{"formula": "isolated potassium adatom on an unsupported phosphorene monolayer", "xc": "HSE06", "remark": "such sites, shapes and spins missed their lab check", "z(K) − z(outer atomic plane), charge state q = 0 [angstrom]": 2.57, "atomic charge of K by Bader partitioning, total charge 0 [e]": 0.87, "total spin magnetization for charge state -1 [Bohr magnetons]": 0.0, "nearest-neighbour K–P distance in charge state -1 [angstrom]": 3.17, "z(K) − z(outer atomic plane), charge state q = -1 [angstrom]": 2.53, "atomic charge of K by Bader partitioning, total charge -1 [e]": 0.84}
{"formula": "isolated K adatom on an unsupported 1T-PtSe2 monolayer", "xc": "HSE06", "remark": "such sites, shapes and spins missed their lab check", "z(K) − z(outer atomic plane), charge state q = 0 [angstrom]": 2.53, "atomic charge of K by Bader partitioning, total charge 0 [e]": 0.87, "total spin magnetization for charge state -1 [Bohr magnetons]": 0.0, "nearest-neighbour K–Se distance in charge state -1 [angstrom]": 3.22, "z(K) − z(outer atomic plane), charge state q = -1 [angstrom]": 2.47, "atomic charge of K by Bader partitioning, total charge -1 [e]": 0.82}